Calculated properties

| Formula | System | Theory | Remark | 0 K thermochemical threshold energy [eV] |
|---|---|---|---|---|
| dissociative electron ionisation of isolated HfF3(OH) (products: HfF3, OH⁺, 2 e⁻) | - | ωB97M-V//ωB97X-D3(BJ) | not checked against measurements | 18.78 |
| gas-phase dissociative ionization e⁻ + MoPhCl5 → MoCl5⁺ + Ph + 2 e⁻ | - | B2GP-PLYP-D3(BJ)//ωB97X-D3(BJ) | not checked against measurements | 10.06 |
| the gas-phase ion-pair formation e⁻ + InMe2(StBu) → InMe2⁺ + StBu⁻ + e⁻ | - | ωB97M-V//ωB97X-D3(BJ) | not checked against measurements | 7.00 |
| gas-phase DEA reaction GaF3(C2H4) + e⁻ → GaF2(C2H4) + F⁻ | - | PBE0-D3(BJ)//ωB97X-D3(BJ) | not checked against measurements | 1.76 |
| the gas-phase dissociative electron attachment e⁻ + TeOCl → TeO + Cl⁻ | - | PBE0-D3(BJ)//ωB97X-D3(BJ) | not checked against measurements | -0.92 |
| electron-attachment-induced fragmentation of vapor-phase CoHCl into CoCl⁻ and neutral H | - | ωB97M-V//ωB97X-D3(BJ) | not checked against measurements | 1.24 |
| gas-phase ion-pair formation e⁻ + Ru(acac)2(CO)2 → Ru(acac)(CO)2⁺ + acac⁻ + e⁻ | acac: acetylacetonato | PBE0-D3(BJ)//ωB97X-D3(BJ) | not checked against measurements | 7.91 |
| gas-phase electron-impact dissociative ionization RuH2(CO)2 + e⁻ → RuH2(CO)⁺ (rearranged) + CO + 2e⁻ | - | PBE0-D3(BJ)//ωB97X-D3(BJ) | not checked against measurements; a ground state's spin is unsure | 9.93 |
| gas-phase DEA reaction RuI2(CO)4 + e⁻ → RuI(CO)4 + I⁻ | - | PBE0-D3(BJ)//ωB97X-D3(BJ) | not checked against measurements | -0.82 |
| gas-phase dissociative electron attachment e⁻ + InH3(PMe3) → InH2(PMe3) + H⁻ | - | PBE0-D3(BJ)//ωB97X-D3(BJ) | not checked against measurements | 2.41 |
| electron-attachment-induced fragmentation of vapor-phase InH3(CO) into InH2(CO)⁻ and neutral H | - | CCSD(T)//ωB97X-D3(BJ) | not checked against measurements | 1.66 |
| gas-phase ion-pair formation e⁻ + SiPh(OMe)2 → Si(OMe)2⁺ + Ph⁻ + e⁻ | - | B2GP-PLYP-D3(BJ)//ωB97X-D3(BJ) | not checked against measurements | 9.57 |
| gas-phase dissociative ionization e⁻ + AsH2(vinyl) → AsH(vinyl)⁺ + H + 2 e⁻ | - | B2GP-PLYP-D3(BJ)//ωB97X-D3(BJ) | not checked against measurements | 10.93 |
| VF + O⁺ + 2e⁻ channel in the electron ionization of gas-phase VOF | - | B2GP-PLYP-D3(BJ)//ωB97X-D3(BJ) | not checked against measurements | 20.28 |
| gas-phase ion-pair formation e⁻ + HfF(NMe2)2 → HfF(NMe2)⁺ + NMe2⁻ + e⁻ | - | r2SCAN-D4//ωB97X-D3(BJ) | not checked against measurements | 9.78 |
| the gas-phase dissociative ionization e⁻ + Ir(OAc)2 → Ir(OAc)⁺ + OAc + 2 e⁻ | - | PBE0-D3(BJ)//ωB97X-D3(BJ) | not checked against measurements | 12.54 |
| gas-phase dissociative ionization e⁻ + Ir(C5Me5)(CO) → Ir(CO) + C5Me5⁺ + 2 e⁻ | - | ωB97M-V//ωB97X-D3(BJ) | not checked against measurements; a ground state's spin is unsure | 10.11 |
| gas-phase dissociative electron attachment e⁻ + SnH3Et → SnH2Et + H⁻ | - | B2GP-PLYP-D3(BJ)//ωB97X-D3(BJ) | not checked against measurements | 2.63 |
| the gas-phase dissociative ionization e⁻ + RuH2(CO)4 → RuH2(CO)3⁺ (rearranged) + CO + 2 e⁻ | - | PBE0-D3(BJ)//ωB97X-D3(BJ) | not checked against measurements | 9.49 |
| gas-phase dissociative ionization e⁻ + ZnEt(OEt) → ZnEt⁺ + OEt + 2 e⁻ | - | B2GP-PLYP-D3(BJ)//ωB97X-D3(BJ) | not checked against measurements; a structure keeps a stray imaginary mode | 10.61 |
| gas-phase ion-pair dissociation e⁻ + GaFI2 → GaI2⁺ + F⁻ + e⁻ | - | ωB97M-V//ωB97X-D3(BJ) | not checked against measurements | 9.10 |
| the gas-phase dissociative ionization e⁻ + SO2 → SO⁺ + O + 2 e⁻ | - | r2SCAN-D4//ωB97X-D3(BJ) | not checked against measurements | 15.99 |
| NO⁻ formation from Co(CO)(NO)(PF3) by gas-phase DEA with loss of neutral Co(CO)(PF3) | - | ωB97M-V//ωB97X-D3(BJ) | not checked against measurements; the double hybrid and the other functionals disagree; spin-contaminated | 1.58 |
| PtO(OH)⁻ formation through loss of neutral OH in DEA to gaseous PtO(OH)2 | - | r2SCAN-D4//ωB97X-D3(BJ) | not checked against measurements | -0.35 |
| gas-phase dissociative ionization e⁻ + MoOCl(OMe) → MoOCl⁺ + OCH3 + 2 e⁻ | - | CCSD(T)//ωB97X-D3(BJ) | not checked against measurements; some of this molecule's thresholds have a large triples correction | 12.48 |
| gas-phase dissociative electron attachment e⁻ + SbEtCl2 → SbCl2⁻ + C2H5 | - | r2SCAN-D4//ωB97X-D3(BJ) | not checked against measurements; a ground state's spin is unsure | 0.43 |
| gas-phase dissociative electron attachment e⁻ + Hf(NEtMe)3 → Hf(NEtMe)2 + NEtMe⁻ | - | B2GP-PLYP-D3(BJ)//ωB97X-D3(BJ) | not checked against measurements | 3.31 |
| gas-phase dissociative ionization e⁻ + NMe2Pr → (CH3)2NCHCH2CH3⁺ + H + 2 e⁻ | parent molecule: N,N-dimethylpropylamine | ωB97M-V//ωB97X-D3(BJ) | - | 8.89 |
| gas-phase ion-pair dissociation e⁻ + CoCl(OH) → Co(OH)⁺ + Cl⁻ + e⁻ | - | CCSD(T)//ωB97X-D3(BJ) | not checked against measurements | 9.00 |
| OsO3 + F⁺ + 2e⁻ channel in the electron ionization of gas-phase OsO3F | - | B2GP-PLYP-D3(BJ)//ωB97X-D3(BJ) | not checked against measurements | 19.84 |
| gas-phase dissociative ionization e⁻ + TaF5(NHMe2) → TaF4(NHMe2) + F⁺ + 2 e⁻ | - | PBE0-D3(BJ)//ωB97X-D3(BJ) | not checked against measurements | 23.59 |
| electron-induced dipolar dissociation of gaseous MgBr(NH2) into MgBr⁺ and NH2⁻ | - | r2SCAN-D4//ωB97X-D3(BJ) | not checked against measurements | 10.46 |